{"formula": "aluminium trifluoride", "case": "PKA on the F sublattice, α-AlF3, recoil atom with 2 Al neighbours, 176 atoms, 0 K, launched along [-0.58 -0.37 0.94 1] at 82° to the nearest bonded neighbour, passing 0.9 Å from the F atom 2.8 Å along the track", "xc": "r²SCAN molecular dynamics", "remark": "not checked against measurements", "stored energy of the relaxed damage for a recoil energy of 18.8 eV [eV]": 5.33, "stored energy of the relaxed damage for a recoil energy of 20.6 eV [eV]": 5.47}